Simulation summary

PBEsol on r2SCAN+rVV10 geometries run on polar o-phase (Pca21) Hf0.5Zr0.5O2 (001) film with 6 layers of metal ions and vacuum on both sides, polar axis c, Hf and Zr in alternate planes, with 1 × (O²⁻ added on the positive face and O²⁻ taken off on the negative face) per 26 Å² cell, faces named by its polarization as cut (remark: not checked against measurements; the film left that phase as it relaxed, and what it became depends on the search) finished: slab energy in excess of the bulk crystal divided by the total area of both surfaces = 1.415 J m⁻², relative energy with the bulk monoclinic (P21/c) phase set to zero = 444.9 meV per cation, E_vac at the face with positive polarisation charge referenced to E_vac at the face with negative polarisation charge = 0.00 eV
HSE06 on r2SCAN+rVV10 geometries run on polar o-phase (Pca21) HfO2 (001) film with 2 layers of metal ions and vacuum on both sides, bulk P ∥ c, 1×2 cell, 1 × (O²⁻ addition at the +P face, O²⁻ removal at the −P face) per 52 Å² cell, ±P as cut (remark: not checked against measurements; the film left that phase as it relaxed, and what it became depends on the search) finished: slab energy in excess of the bulk crystal divided by the total area of both surfaces = 1.266 J m⁻², relative energy with the bulk monoclinic (P21/c) phase set to zero = 1107.5 meV per cation, E_vac at the face with positive polarisation charge referenced to E_vac at the face with negative polarisation charge = 0.00 eV
one-shot HSE06 on r2SCAN+rVV10 orbitals and geometries run on polar o-phase (Pca21) ZrO2 (111) film with 2 layers of metal ions and vacuum on both sides, c as the polar axis, unpassivated (remark: not checked against measurements; includes the effect of the field from its faces' net charge) finished: slab energy in excess of the bulk crystal divided by the total area of both surfaces = 1.132 J m⁻², relative energy with the bulk monoclinic (P21/c) phase set to zero = 870.5 meV per cation